Calculated properties

Q: What does r2SCAN give for the 197Au Mössbauer spectrum of Zr3NiIrAuAl3 in P-6?
A: The gold quadrupole splitting Δ is 2.06 mm/s, the main component Vzz of the EFG tensor at Au is 19.4 ×10²¹ V/m² and the EFG asymmetry parameter η at the Au site is 0.00.

Q: What does r2SCAN give for the 197Au Mössbauer effect in orthorhombic AuCsNa2O2 in Pnnm?
A: The gold quadrupole splitting Δ is -6.06 mm/s, the main component Vzz of the EFG tensor at Au is -57.1 ×10²¹ V/m² and the EFG asymmetry parameter η at the Au site is 0.04.

Q: What does r2SCAN give for the 193Ir Mössbauer effect in orthorhombic AsIrY2 in Amm2?
A: The iridium quadrupole splitting Δ is 3.78 mm/s, the main component Vzz of the EFG tensor at Ir is 24.3 ×10²¹ V/m² and the EFG asymmetry parameter η at the Ir site is 0.21.

Q: What does r2SCAN+rVV10 give for the 197Au Mössbauer effect in monoclinic AuCl2H3Rb6 in C2/m?
A: The gold quadrupole splitting Δ is 0.33 mm/s, the main component Vzz of the EFG tensor at Au is 2.93 ×10²¹ V/m² and the EFG asymmetry parameter η at the Au site is 0.67.

Task: estimate the r2SCAN result for the 193Ir Mössbauer effect in monoclinic Ca2Ir2Pa in C2/c.
Answer: iridium quadrupole splitting Δ 3.25 mm/s, main component Vzz of the EFG tensor at Ir 18.8 ×10²¹ V/m² and EFG asymmetry parameter η at the Ir site 0.87

Q: What does r2SCAN give for the 193Ir Mössbauer effect in hexagonal Al2Ba5ClIn2IrO13 in P6_3/mmc?
A: The iridium quadrupole splitting Δ is -6.67 mm/s, the main component Vzz of the EFG tensor at Ir is -43.2 ×10²¹ V/m² and the EFG asymmetry parameter η at the Ir site is 0.04.

Task: estimate the r2SCAN result for the 197Au Mössbauer effect in tetragonal AuInS4Zn2 in I-42m.
Answer: gold quadrupole splitting Δ -0.28 mm/s, main component Vzz of the EFG tensor at Au -2.67 ×10²¹ V/m² and EFG asymmetry parameter η at the Au site 0.00

Task: estimate the r2SCAN result for the 193Ir Mössbauer effect in rhombohedral BiIrS2 in R-3m.
Answer: iridium quadrupole splitting Δ 2.14 mm/s, main component Vzz of the EFG tensor at Ir 13.9 ×10²¹ V/m² and EFG asymmetry parameter η at the Ir site 0.00

Q: What does r2SCAN give for the 193Ir Mössbauer spectrum of Na2IrCuH6 in P-3m1?
A: The iridium quadrupole splitting Δ is 0.42 mm/s, the main component Vzz of the EFG tensor at Ir is 2.73 ×10²¹ V/m² and the EFG asymmetry parameter η at the Ir site is 0.00.

Task: estimate the r2SCAN result for the 193Ir Mössbauer effect in triclinic CuIrNi2O6 in P1.
Answer: iridium quadrupole splitting Δ -2.29 mm/s, main component Vzz of the EFG tensor at Ir -13.4 ×10²¹ V/m² and EFG asymmetry parameter η at the Ir site 0.82

Task: estimate the r2SCAN+rVV10 result for the 197Au Mössbauer effect in monoclinic Au2Br6Ge in C2/c.
Answer: gold quadrupole splitting Δ -2.82 mm/s, main component Vzz of the EFG tensor at Au -26.5 ×10²¹ V/m² and EFG asymmetry parameter η at the Au site 0.12

Task: estimate the r2SCAN result for the 193Ir Mössbauer effect in monoclinic IrLaPdSn2 in P2_1/m.
Answer: iridium quadrupole splitting Δ 0.10 mm/s, main component Vzz of the EFG tensor at Ir 0.66 ×10²¹ V/m² and EFG asymmetry parameter η at the Ir site 0.21

Q: What does r2SCAN give for the 193Ir Mössbauer effect in monoclinic IrRu5V2 in Cm?
A: The iridium quadrupole splitting Δ is 0.54 mm/s, the main component Vzz of the EFG tensor at Ir is 3.43 ×10²¹ V/m² and the EFG asymmetry parameter η at the Ir site is 0.30.

Q: What does r2SCAN give for the 193Ir Mössbauer effect in tetragonal AuIrSn4 in P4/mmm?
A: The iridium quadrupole splitting Δ is 0.47 mm/s, the main component Vzz of the EFG tensor at Ir is 3.02 ×10²¹ V/m² and the EFG asymmetry parameter η at the Ir site is 0.00.

Task: estimate the r2SCAN result for the 193Ir Mössbauer spectrum of Y5IrGe2 in Pnma.
Answer: iridium quadrupole splitting Δ 5.97 mm/s, main component Vzz of the EFG tensor at Ir 36.1 ×10²¹ V/m² and EFG asymmetry parameter η at the Ir site 0.68

Task: estimate the r2SCAN result for the 193Ir Mössbauer effect in tetragonal BiCrIrO6 in P4_2nm.
Answer: iridium quadrupole splitting Δ -3.68 mm/s, main component Vzz of the EFG tensor at Ir -21.0 ×10²¹ V/m² and EFG asymmetry parameter η at the Ir site 0.93

Task: estimate the r2SCAN result for the 197Au Mössbauer effect in monoclinic Au2La3N in C2/c.
Answer: gold quadrupole splitting Δ 3.14 mm/s, main component Vzz of the EFG tensor at Au 29.5 ×10²¹ V/m² and EFG asymmetry parameter η at the Au site 0.14

Task: estimate the r2SCAN result for the 197Au Mössbauer effect in tetragonal AuCoLa2N in P4/mmm.
Answer: gold quadrupole splitting Δ -0.46 mm/s, main component Vzz of the EFG tensor at Au -4.30 ×10²¹ V/m² and EFG asymmetry parameter η at the Au site 0.06

Q: What does r2SCAN give for the 193Ir Mössbauer spectrum of La2IrPt3Ga4 in P-4m2?
A: The iridium quadrupole splitting Δ is 0.97 mm/s, the main component Vzz of the EFG tensor at Ir is 6.29 ×10²¹ V/m² and the EFG asymmetry parameter η at the Ir site is 0.00.

Task: estimate the r2SCAN result for the 197Au Mössbauer effect in monoclinic Au2La3Sn4 in C2/m.
Answer: gold quadrupole splitting Δ 2.44 mm/s, main component Vzz of the EFG tensor at Au 22.5 ×10²¹ V/m² and EFG asymmetry parameter η at the Au site 0.36

Q: What does r2SCAN give for the 197Au Mössbauer effect in rhombohedral Au6Ba2InSi in R-3m?
A: The gold quadrupole splitting Δ is -2.03 mm/s, the main component Vzz of the EFG tensor at Au is -19.1 ×10²¹ V/m² and the EFG asymmetry parameter η at the Au site is 0.11.

Q: What does r2SCAN give for the 197Au Mössbauer effect in tetragonal AgAuPd2 in P4/mmm?
A: The gold quadrupole splitting Δ is -0.51 mm/s, the main component Vzz of the EFG tensor at Au is -4.80 ×10²¹ V/m² and the EFG asymmetry parameter η at the Au site is 0.00.

Task: estimate the r2SCAN result for the 193Ir Mössbauer effect in triclinic IrRh5Ta4 in P-1.
Answer: iridium quadrupole splitting Δ 0.65 mm/s, main component Vzz of the EFG tensor at Ir 3.83 ×10²¹ V/m² and EFG asymmetry parameter η at the Ir site 0.80

Task: estimate the r2SCAN result for the 193Ir Mössbauer effect in orthorhombic Al5Ir2Sr in Immm.
Answer: iridium quadrupole splitting Δ 0.66 mm/s, main component Vzz of the EFG tensor at Ir 4.03 ×10²¹ V/m² and EFG asymmetry parameter η at the Ir site 0.66